Simulation summary

a-In-Zn-O (cation ratio In:Zn = 5:1), O atom (bonded to 4 In; 3.50 Å from the defect) at interstitial H (charge +1; as a hydroxyl; nearest metals In at 2.6 Å, In at 2.7 Å, In at 2.7 Å, In at 2.8 Å and In at 2.8 Å) by r2SCAN meta-GGA (remark: not checked against measurements; a learned potential made the glass; without the cell's charged background, about 0.2 eV higher per unit of positive charge; with the core hole its sign may differ) -> initial-state contribution to the O 1s binding energy shift from the average over O atoms in the defect-free film -0.02 eV, initial-state chemical shift of the O 1s XPS binding energy from the same atom's defect-free value 0.01 eV
clean m-HfO2(001), C atom (bonded to 2 C and F) of intact adsorbed hexafluorobutadiene, coverage 0.95 × 10¹⁴ cm⁻² by r2SCAN ΔSCF on r2SCAN+rVV10 geometries (remark: not checked against measurements; the surface is metastable, as it has a lower form; at best metastable, as a reacted form is lower; a bond of the surface opens) -> C 1s CLS vs. gaseous C4F6 (C bonded to 2 C and F) -1.33 eV, initial-state part of the C 1s shift (relative to C bonded to 2 C and F in gaseous C4F6) 0.07 eV, final-state (screening) part of the C 1s shift (relative to C bonded to 2 C and F in gaseous C4F6) -1.40 eV
reaction Al(CH3)* → Al* + CH3* on Al/Ni-terminated NiAl(110) precovered with 5.3 Al(CH3) per nm², in-plane cell area 0.94 nm² by harmonic transition-state theory on rev-vdW-DF2 (remark: this method missed its lab check on clean surfaces' barriers) -> log10 of the forward rate coefficient in s⁻¹ at 200 °C -6.2, log10 of the forward rate coefficient in s⁻¹ at 300 °C -2.9, log10 of the forward rate coefficient in s⁻¹ at 400 °C -0.7, base-10 logarithm of the per-site reverse rate constant in s⁻¹ at 300 °C and unit coverages 8.9
MgO [Fm-3m], vacancy of Mg, net spin 1 μB at charge -1 and 0 μB at charge -2 by DD-r2SCAN (remark: such values missed their lab check) -> E(q = -1, R_eq of q = -2) − E(q = -1, R_eq of q = -1) 1.41 eV, Huang–Rhys factor on the q = -1 potential energy surface, starting from the q = -2 structure 22, energy of the effective phonon mode at charge -1, 1D configuration coordinate for the -1/-2 transition 56 meV, E(q = -2, R_eq of q = -1) − E(q = -2, R_eq of q = -2) 1.66 eV, Huang–Rhys factor on the q = -2 potential energy surface, starting from the q = -1 structure 24, energy of the effective phonon mode at charge -2, 1D configuration coordinate for the -1/-2 transition 64 meV
amorphous SiO2 surface at a coverage of 4.1 OH per nm², surface O atom (bonded to Si, and to Si of the adsorbate; 0.4 Å below the adsorbate-free surface's top heavy atom) beside the adsorbed product of the step O-Si(OMe)3* + H2O → O-Si(OH)(OMe)2* + MeOH (earlier: Si(OMe)4 binds at O-H and loses OMe as MeOH), coverage 0.69 × 10¹⁴ cm⁻² by PBEsol ΔSCF on r2SCAN+rVV10 geometries (remark: its lab check passed, but had no case like this; one small patch, and a learned potential made the glass; the surface is metastable, as it has a lower form; the product may have lower forms) -> E_B(O 1s) (adsorbate-free surface E_vac = 0, calibrated to one experimental line) 538.01 eV, E_B(O 1s) − E_B(substrate O 1s) -0.15 eV
TaH3Cp2 adsorbed on N-terminated ε-TaN(10-11) by detailed balance with unit sticking on rev-vdW-DF2 (remark: this method missed its lab check on binding energies; an adsorbate's ring lies on the surface, and has nearly left its metal) -> log10 of the thermal desorption rate constant k_des in s⁻¹ at 200 °C -19.1, log10 of the thermal desorption rate constant k_des in s⁻¹ at 300 °C -12.5, log10 of the thermal desorption rate constant k_des in s⁻¹ at 400 °C -8.0
amorphous Ta2O5 surface at a coverage of 4.7 OH per nm², N atom (in C12H29N3Ta; bonded to 2 C and Ta; one of 2 alike) of the adsorbed product of the step O-H* + Ta(NtBu)(NEt2)3 → O-Ta(NtBu)(NEt2)2* + HNEt2, coverage 0.79 × 10¹⁴ cm⁻² by HSE06 ΔSCF on r2SCAN+rVV10 geometries (remark: its lab check passed, but had no case like this; one small patch, and a learned potential made the glass; the surface is metastable, as it has a lower form; the product may have lower forms) -> E_B(N 1s) (adsorbate-free surface E_vac = 0, calibrated to one experimental line) 401.81 eV
the reaction cyclo[C(CH3)(SiI3)CHCHCHCH]* → (MeCp)* + SiI3* on Si-terminated ZrSi2(021) (axes c < a < b) by harmonic transition-state theory on rev-vdW-DF2 (remark: this method missed its lab check on barriers) -> log10 of the forward rate coefficient in s⁻¹ at 200 °C 4.0, log10 of the forward rate coefficient in s⁻¹ at 300 °C 5.8, log10 of the forward rate coefficient in s⁻¹ at 400 °C 7.0, base-10 logarithm of the per-site reverse rate constant in s⁻¹ at 300 °C and unit coverages -7.5, log10 of the reaction probability per incident gas molecule at 300 °C -3.2
Si3N4(0001) (β phase, NH2: 6.0 nm⁻², NH: 6.0 nm⁻²), C atom (in C4H12N2Si; bonded to 3 H and N; one of 4 alike) of the adsorbed product of the step N-SiH(NMe2)2* + H → N-Si(NMe2)2* + H2 (earlier: SiH(NMe2)3 binds at N-H and loses NMe2 as HNMe2), coverage 0.67 × 10¹⁴ cm⁻² by PBEsol ΔSCF on r2SCAN+rVV10 geometries (remark: not checked against measurements; the product may have lower forms) -> C 1s core-level shift relative to C bonded to 3 H and N in gas-phase SiH(NMe2)3 -1.20 eV
a-Ga-Zn-O (cation ratio Ga:Zn = 1:2), O atom (bonded to 1 Ga and 2 Zn; 3.78 Å from the defect) at an O vacancy with one H 3.8 Å away (charge -1; as H on metal; the missing O was bonded to 2 Ga and 1 Zn; the metals nearest to the vacant site are Zn at 1.7 Å, Ga at 1.8 Å, Zn at 2.1 Å, Zn at 2.4 Å and Zn at 2.8 Å) by r2SCAN meta-GGA (remark: such values missed their lab check; a learned potential made the glass; metals trap two of the electrons, and in HSE06 such forms are almost never as stable as charge +1) -> ¹⁷O quadrupolar coupling constant C_Q 5.31 MHz, η (EFG) 0.16
LaF3 surface with (0001) orientation, ligand transfer F* + SiF2Cl2 → Cl* + SiF3Cl, which hands Cl to a top La atom (originally bonded to 9 F), surface area of 1.33 nm² per cell by r2SCAN+rVV10 -> zero-point vibrational energy correction to the adsorption energy before reaction 0.04 eV
Al(CH3)2Cl_ad on the Al3Sc(111) facet terminated by both Al and Sc and already bearing Br adatoms at an areal density of 7.7 nm⁻², in-plane cell area 1.16 nm² by RPBE//rev-vdW-DF2 (remark: the same calculation in rev-vdW-DF2 missed its lab check on clean surfaces) -> adsorption energy, with more negative values meaning stronger binding 0.17 eV
bixbyite diindium trioxide, (F_O + Zn_In) complex, charge +1, spin 1/2, on the In site with 6 O at a mean 2.19 Å, about C1 symmetry, nucleus: In with 6 O at 2.17 to 2.22 Å, 2.22 Å from the atom with the most spin by PBEsol on HSE06 geometries -> ¹¹⁵In nuclear quadrupole coupling constant 144 MHz, Voronoi spin population of the atom -0.001 electrons
Mo3Si [Pm-3n], dissolved Au, rich limits set by the pure elements or spontaneous vacancies, ignoring other compounds by r2SCAN meta-GGA (remark: this method missed its lab check; this route is in doubt) -> equilibrium activation energy Q for diffusion via Mo vacancies in the Mo-rich limit, measured from its lowest-energy site 6.08 eV, activation energy for Mo-vacancy-mediated diffusion at equilibrium under Si-rich conditions, referenced to the most stable site 3.87 eV
bare (010) face of beta-Ga2O3, C atom (in C4H10Al; bonded to 3 H and C; 2.2 Å above the adsorbate-free surface's top heavy atom) of reacted AlEt3 (split into C4H10Al (on Ga and O) and C2H5 (on Ga)), coverage 0.73 × 10¹⁴ cm⁻² by PBEsol ΔSCF on r2SCAN+rVV10 geometries (remark: not checked against measurements; the surface is metastable, as it has a lower form; other products may be lower) -> ΔE_B(C 1s) relative to C bound to 3 H and C in the free Al(C2H5)3 molecule 0.34 eV
crystalline BP (F-43m) containing 3.12 Te_P impurities per hundred P sites (1.3×10²¹ cm⁻³), periodic neutral impurities, r2SCAN lattice of the undoped host, spin-orbit coupling neglected by TASK on r2SCAN geometries (remark: not checked against measurements) -> number of delocalised electrons contributed per dopant 1
diffusion of the pair of substitutional P and a vacancy on Si sites along the (110) twin boundary in MnP-type NiSi by r2SCAN meta-GGA (remark: not checked against measurements) -> E_m along [001] 1.86 eV, E_m along [1-10] 1.86 eV, minimum migration barrier over directions, relative to the bulk value 0.38 eV, migration barrier in the easiest direction minus the bulk's, plus the segregation energy -0.35 eV
Mo(110), with half a layer of O in threefold hollows (2×1), band of the symmetric C-H stretch of CH3 bonded to N (one mode per cell) at the reacting site after the step SiMe3(NMe2) → SiMe3* + NMe2*, 1.1 nm² cell by r2SCAN+rVV10 (remark: such values missed their lab check in r2SCAN+rVV10; the product may have lower forms) -> wave number (harmonic) 2978 1/cm, ν_anh (Morse estimate) 2839 1/cm, harmonic wavenumber ν̃ of the deuterated analogue (D instead of H) 2135 1/cm
CHCCCHCHC on Rh(211) with 5.6 preadsorbed O atoms per nm², in-plane cell area 1.07 nm² by rev-vdW-DF2 (remark: this method missed its lab check on clean surfaces; the layer rearranges into a higher form than its reference, and a lower one may exist; the search may have missed a lower arrangement of the layer) -> E_f (vs. CH4(g), H2(g)) 6.99 eV, change in E_ads with respect to the pristine surface (positive = less strongly bound) 1.13 eV
P absorbed interstitially just beneath the Ti5Si3(0001) surface with Si/Ti termination, P: 2.1 at./nm², strongest-binding site ≤ 2.15 Å deep by RPBE on rescaled rev-vdW-DF2 geometries (remark: the same calculation in rev-vdW-DF2 missed its lab check on pure metals) -> energy change on absorbing one phosphorus atom from PH3 gas, leaving 3/2 H2 in the gas phase (negative if energy is released) -1.99 eV, ΔE vs. P(ads) -0.36 eV
the aqueous cleavage of the Al-Sb bond of Al(OH)2(H2O)-SbH2 (a cluster model of AlSb) by water, 3 further explicit waters, in pure water, hydrolysis by ωB97M-V/C-PCM//B3LYP-D4 (remark: this method missed its lab check; includes the metal's uptake of water; the metal may hold too few waters) -> Gibbs energy of the intermediate with respect to the separated reactants at 25 °C, broken-bond species with no new non-water group on the metal -7.4 kJ/mol, ΔG(separated reactants → TS2) at 25 °C (H transfer) 1.4 kJ/mol
normal spinel magnesium aluminium oxide, Ir_Mg center by r2SCAN with HSE06 band edges (remark: spin-orbit coupling matters here, and is left out; less sure for a partly filled d or f shell; an unsure finite-size correction; the host's gap may be too narrow) -> ε(+2/+3) − E_v 1.28 eV, E_c − ε(+2/+3) 5.90 eV, ε(-3/-2) − E_v 6.51 eV, E_c − ε(-3/-2) 0.68 eV
4H-carborundum [P6_3mc, hexagonal], complex of silicon-site magnesium and silicon-site vanadium, 4H polytype, charge 0, spin 1/2, on the hexagonal site of Si and the quasi-cubic site of Si, about C1 symmetry, nucleus: C with 3 Si at 1.82 to 1.83 Å and 1 Mg at 2.08 Å, 3.43 Å from the atom with the most spin by PBEsol on HSE06 geometries -> ¹³C isotropic hyperfine parameter a_iso 11.5 MHz, anisotropic ¹³C HFC A_aniso (A∥ = A_iso + 2A_aniso) 16.3 MHz, Voronoi spin population of the atom 0.166 electrons
pristine InP(110), reaction SbH3(g) → SbH2* + H* (dissociative adsorption; SbH2 goes to the In atom and H to the P atom) at two bonded surface atoms (bare In and bare P), in-plane supercell area of 1.47 nm² by transition-state theory on RPBE//r2SCAN+rVV10 (remark: r2SCAN+rVV10 missed its lab check on barriers) -> log10(r/s⁻¹) per free site from the gas at 1 Torr and 400 °C -3.9, log10(r/s⁻¹) per free site from the gas at 1 Torr and 550 °C -2.7, log10(r/s⁻¹) per free site from the gas at 1 Torr and 700 °C -1.8
decomposition of adsorbed SiBr3CH3 to adsorbed SiBr2CH3 and adsorbed Br on silicon-terminated HfSi(210) (indexed with b < c < a) by rev-vdW-DF2 (remark: not checked against measurements) -> ΔE_r (each adsorbed species calculated separately) -2.07 eV
zirconium(IV) carbide [Fm-3m, cubic], vacancy-mediated manganese diffusion, replacing zirconium, with a zirconium-site vacancy as its partner by r2SCAN meta-GGA (remark: not checked against measurements) -> impurity–vacancy binding energy (positive if attractive) 1.02 eV
perovskite-type LaLuO3, epitaxial (111) film, +2% in-plane biaxial strain, P21/c symmetry by r2SCAN+rVV10 (remark: not checked against measurements) -> energy cost of straining the stress-free cell 33.0 meV per formula unit, mean biaxial stress (negative if compressive) 4.0 GPa
monoclinic zirconium(IV) oxide [P2_1/c, monoclinic], (Ca_Zr + Nb_Zr) complex, charge -1, atom: O with 1 Nb at 1.85 Å, 1 Zr at 2.19 Å and 1 Ca at 2.28 Å, 1.9 Å from the defect by r2SCAN meta-GGA -> ground-state Bader charge of O -1.17 e, Bader charge difference Δq of O (defective minus pristine crystal) 0.13 e
an extra Ta atom in organosilicate glass (SiCOH) with CH2 as a quarter of its bridges, charge 0, mean over cells by PBEsol on r2SCAN geometries (remark: not checked against measurements; the glass is a bond-switching model; a lower path may be missing) -> migration energy barrier to a distance of 10 Å, referenced to the lowest site 3.24 eV
Ge(111), with one H on each top Ge atom, etch step (*Ge)GeBr3 + HCl(g) → *GeH + GeBr3Cl(g) (HCl breaking the last Ge-Ge back bond), 1.25 nm² cell by RPBE//r2SCAN+rVV10 (remark: r2SCAN+rVV10 missed its lab check on barriers; a barrierless path may exist) -> activation energy from the adsorbed state 2.25 eV, transition-state energy minus the sum of the isolated reactant energies 2.31 eV, reverse activation barrier with respect to the adsorbed final state 2.29 eV, overall energy barrier (largest increase from any state to a subsequent one, including desorption) 2.31 eV
a-In-Zn-O (cation ratio In:Zn = 1:3), O atom (bonded to 1 In and 3 Zn; 2.52 Å from the defect) at interstitial H (charge -1; as H on metal; nearest metals Zn at 1.6 Å, Zn at 1.7 Å, In at 3.0 Å, Zn at 3.0 Å and In at 3.1 Å) by r2SCAN meta-GGA (remark: such values missed their lab check; a learned potential made the glass; the structure isn't a minimum in HSE06; usually not the lowest form at this charge) -> ¹⁷O quadrupolar coupling constant C_Q -0.40 MHz, η (EFG) 0.89
a-In-Ga-O (cation ratio In:Ga = 1:1), O atom (neighbours Ga at 1.88 Å (which has 4 O), Ga at 1.98 Å (5 O), In at 2.20 Å (5 O), In at 2.61 Å (5 O); 2.25 Å from the defect) at an O vacancy (charge 0; the missing O was bonded to 3 In and 1 Ga; nearest metals In at 1.7 Å, In at 2.0 Å, In at 2.4 Å, Ga at 2.4 Å and Ga at 3.4 Å) by HSE06 on r2SCAN geometries (remark: such values missed their lab check; a learned potential made the glass) -> ¹⁷O quadrupolar coupling constant C_Q 4.09 MHz, η (EFG) 0.50